First-principles data

Task: estimate the r2SCAN+SOC result for the point defect Zr_Y (next to 12 Si) in RhSi₃Y₂ (space group P6₃/mmc, #194) (substitution level 1/8).
Answer: average DOS within approximately ±0.4 eV of the Fermi level 0.285 states/eV per atom

Task: estimate the PBEsol+DMFT result for AgPRuSr (space group P4/nmm, #129).
Answer: long-time d-shell moment in the paramagnet (maximum over sites) 0.046 Bohr magnetons and largest unscreened (instantaneous) d-shell local moment 1.417 Bohr magnetons